Calculated properties

When Ba2V2O7 (barium pyrovanadate) [#12] is calculated with rev-vdW-DF2 (remark: doubtful), the effective mass of electrons is 2.62 m_e.
We ran r²SCAN on CaPdSb2O6 [#146] (remark: doubtful: this method may have relaxed the cell to another structure than the given one) and found that its effective mass of electrons is 0.92 m_e.
We ran LDA on ordered Cs2MgSn0.5Si0.5 [#38] (remark: doubtful: the gap is so narrow that the bands may be inverted) and found that its effective mass of electrons is 0.25 m_e.
When ordered SbSeI0.5Cl0.5 [#12] is calculated with r²SCAN+rVV10, the effective mass of electrons is 0.27 m_e.
When NaLuPoTe [#156] (SL with (m, n) = (3, 3)) is calculated with PBEsol, the effective mass of electrons is 0.44 m_e.
When YInGa2N4 [#156] is calculated with r²SCAN, the effective mass of electrons is 0.15 m_e.
We ran r²SCAN+D3(BJ) on In2S2Se [#109] and found that its effective mass of electrons is 0.28 m_e.
We ran r²SCAN on BaSe3 [Cmcm] and found that its effective mass of electrons is 0.27 m_e.